Mg8NiIn5 (I-4, No. 82); DFT (r2SCAN); shortest Mg–Ni bond length 2.55 Å; shortest Mg–In bond length 2.88 Å
tricesium hexafluoroscandate (P21/c, No. 14); DFT (r2SCAN); shortest Sc–F bond length 2.02 Å; shortest Cs–F bond length 2.86 Å
C2H14N2Nd2O16S4 (P21/c, No. 14); r2SCAN+rVV10; shortest H–O bond length 0.98 Å; shortest N–H bond length 1.03 Å; shortest H–C bond length 1.09 Å; shortest S–O bond length 1.47 Å; shortest Nd–O bond length 2.38 Å
CaNiPaS4 (P21/m, No. 11); DFT (r2SCAN); shortest Ni–S bond length 2.15 Å; shortest Pa–S bond length 2.64 Å; shortest Ca–S bond length 2.78 Å
Pd5Ga2 (Pnma); DFT (r2SCAN); shortest Pd–Ga bond length 2.52 Å
RbHgFe2Cl8 (C2/m, No. 12); r2SCAN+U+rVV10; shortest Fe–Cl bond length 2.19 Å; shortest Hg–Cl bond length 2.91 Å; shortest Rb–Cl bond length 3.20 Å
YPd2Zn10 (Fmmm, No. 69); DFT (r2SCAN); distance between nearest zinc atoms 2.56 Å; shortest Pd–Zn bond length 2.58 Å; shortest Y–Zn bond length 3.07 Å
BaCa2 (Fd-3m, No. 227); DFT (r2SCAN); distance between nearest calcium atoms 3.84 Å; shortest Ba–Ca bond length 4.50 Å
Cd2CoNpO6 (P21/c, No. 14); r2SCAN+U; shortest Co–O bond length 2.06 Å; shortest Np–O bond length 2.06 Å; shortest Cd–O bond length 2.26 Å
LuUF6 (Fm-3m); r2SCAN+U; shortest Lu–F bond length 2.13 Å; shortest U–F bond length 2.33 Å
C7H7CuINO2 (P21/c, No. 14); r2SCAN+rVV10; shortest Cu–I bond length 2.62 Å
Nb2Co (I4/mcm, No. 140); DFT (r2SCAN); distance between nearest cobalt atoms 2.50 Å; shortest Nb–Co bond length 2.60 Å
LaCoIr2Al4 (R-3m, No. 166); DFT (r2SCAN); shortest Co–Al bond length 2.39 Å; shortest Ir–Al bond length 2.50 Å; shortest La–Al bond length 3.20 Å
Ag3Al4 (C2/m, No. 12); DFT (r2SCAN); shortest Ag–Al bond length 2.75 Å
GaUCl6 (C2/m, No. 12); r2SCAN+rVV10; shortest U–Cl bond length 2.52 Å; shortest Ga–Cl bond length 2.87 Å
AgAu6Zn6 (P6/mmm, No. 191); DFT (r2SCAN); distance between nearest zinc atoms 2.62 Å; shortest Au–Zn bond length 2.67 Å; shortest Ag–Au bond length 2.99 Å